Computed values

Within HSE06, CsLiTeBr5Cl (space group P1) is found to have an energy of mixing ΔE_mix (reference states: CsLiTeCl6 and CsLiTeBr6, both in space group P312) of -0.183 meV atom⁻¹.
Within BLYP+D3(BJ), CsLiTeBr4Cl2 (space group C2, #5) is found to have an energy of mixing ΔE_mix (reference states: CsLiTeCl6 and CsLiTeBr6, both in space group P312) of -5.366 meV atom⁻¹.